Computed values

Task: estimate the HSE06 on r2SCAN geometries result for an O atom (bonded to 1 In and 2 Ga; 2.61 Å from the defect) at interstitial H (charge -1; as a hydroxyl; nearest metals Ga at 2.3 Å, Ga at 2.4 Å, In at 2.6 Å, In at 2.8 Å and Ga at 3.0 Å) in In-Ga-O in the amorphous phase (In:Ga at. ratio 2:1) (remark: such values missed their lab check; a learned potential made the glass; it may ionize in a larger cell; metals trap two of the electrons, and in HSE06 such forms are almost never as stable as charge +1; includes a lasting rearrangement of the glass).
Answer: quadrupole coupling C_Q of ¹⁷O 4.06 MHz

Q: What does HSE06 on r2SCAN geometries give for an O atom (bonded to 3 Ga at 1.84 to 1.91 Å) in In-Ga-O in the amorphous phase (In:Ga at. ratio 1:2) (melt-quench model no. 8, without defects) (remark: such values missed their lab check; a learned potential made the glass)?
A: The quadrupole coupling C_Q of ¹⁷O is 6.00 MHz.

Q: What does HSE06 on r2SCAN geometries give for an O atom (bonded to 2 Ga and 2 Zn; 2.44 Å from the defect) at an O vacancy holding two H (charge 0; as two H on metals; the missing O was bonded to 3 Ga; nearest metals Ga at 1.8 Å, Ga at 2.1 Å, Ga at 2.2 Å, Ga at 3.1 Å and Zn at 3.4 Å) in amorphous Ga-Zn oxide (Ga:Zn = 5:1) (remark: such values missed their lab check; a learned potential made the glass)?
A: The quadrupole coupling C_Q of ¹⁷O is 4.34 MHz.

Task: estimate the DFT (r2SCAN) result for an O atom (bonded to 2 Ga and 1 Zn; 3.76 Å from the defect) at interstitial H (charge -1; as H on metal; nearest metals Ga at 1.7 Å, Ga at 1.8 Å, Zn at 2.7 Å, Zn at 3.0 Å and Ga at 3.1 Å) in Ga-Zn-O in the amorphous phase (Ga:Zn at. ratio 2:1) (remark: such values missed their lab check; a learned potential made the glass; usually not the lowest form at this charge).
Answer: quadrupole coupling C_Q of ¹⁷O 5.19 MHz and field-gradient asymmetry η 0.74

Q: What does HSE06 on r2SCAN geometries give for an O atom (bonded to 1 In and 2 Ga; 2.96 Å from the defect) at interstitial H (charge -1; as a hydroxyl; nearest metals Ga at 2.2 Å, Ga at 2.3 Å, In at 2.7 Å, Ga at 3.3 Å and Ga at 3.6 Å) in In-Ga-O in the amorphous phase (In:Ga at. ratio 1:5) (remark: such values missed their lab check; a learned potential made the glass; the structure isn't a minimum in HSE06; it may ionize in a larger cell; metals trap two of the electrons, and in HSE06 such forms are almost never as stable as charge +1)?
A: The quadrupole coupling C_Q of ¹⁷O is 5.83 MHz.

Q: What does HSE06 on r2SCAN geometries give for an O atom (bonded to 1 In, 1 Ga and 1 Zn; 3.28 Å from the defect) at an O vacancy (charge +2; the missing O was bonded to 2 Ga and 2 Zn; nearest metals Ga at 1.7 Å, Zn at 2.1 Å, Ga at 2.5 Å, Zn at 2.7 Å and Ga at 3.1 Å) in InGaZnO4 (amorphous, low density, 4.75 g/cm³) (remark: such values missed their lab check; a learned potential made the glass; includes a lasting rearrangement of the glass)?
A: The quadrupole coupling C_Q of ¹⁷O is 4.85 MHz.

Task: estimate the DFT (r2SCAN) result for an O atom (bonded to 1 In and 2 Ga; 3.05 Å from the defect) at interstitial H (charge -1; as H on metal; nearest metals In at 1.8 Å, In at 3.0 Å, Ga at 3.1 Å, Ga at 3.2 Å and Ga at 3.2 Å) in amorphous In-Ga-Zn oxide (In:Ga:Zn = 1:4:1) (remark: such values missed their lab check; a learned potential made the glass; usually not the lowest form at this charge; includes a lasting rearrangement of the glass).
Answer: quadrupole coupling C_Q of ¹⁷O 3.93 MHz and field-gradient asymmetry η 0.53

Task: estimate the DFT (r2SCAN) result for an O atom (bonded to 3 In and 1 Zn; 2.92 Å from the defect) at an O vacancy with one H 3.9 Å away (charge -1; as H on metal; the missing O was bonded to 1 In, 2 Ga and 1 Zn; the metals nearest to the vacant site are Ga at 1.8 Å, In at 2.0 Å, In at 2.2 Å, Zn at 2.5 Å and In at 3.2 Å) in amorphous 1:2:1 indium-gallium-zinc oxide (remark: such values missed their lab check; a learned potential made the glass; the structure isn't a minimum in HSE06; metals trap two of the electrons, and in HSE06 such forms are almost never as stable as charge +1).
Answer: quadrupole coupling C_Q of ¹⁷O -3.49 MHz and field-gradient asymmetry η 0.62

Task: estimate the DFT (r2SCAN) result for an O atom (bonded to 2 Ga and 1 Zn; 3.19 Å from the defect) at interstitial H (charge +1; as a hydroxyl; nearest metals Zn at 2.4 Å, Ga at 2.4 Å, Zn at 2.4 Å, Ga at 2.6 Å and Zn at 3.0 Å) in Ga-Zn-O in the amorphous phase (Ga:Zn at. ratio 1:1) (remark: such values missed their lab check; a learned potential made the glass).
Answer: quadrupole coupling C_Q of ¹⁷O 4.74 MHz and field-gradient asymmetry η 0.13

Q: What does LAK on r2SCAN geometries give for an O atom (neighbours Ga at 1.93 Å (which has 4 O), In at 2.20 Å (5 O), In at 2.37 Å (5 O), In at 2.42 Å (6 O); 3.18 Å from the defect) at an O vacancy (charge 0; the missing O was bonded to 2 In and 2 Ga; nearest metals Ga at 1.7 Å, In at 2.3 Å, Ga at 2.4 Å, In at 2.5 Å and Ga at 3.5 Å) in In-Ga-O in the amorphous phase (In:Ga at. ratio 3:1) (remark: such values missed their lab check; a learned potential made the glass; the structure isn't a minimum in HSE06; it may ionize in a larger cell)?
A: The quadrupole coupling C_Q of ¹⁷O is 2.70 MHz and the field-gradient asymmetry η is 0.72.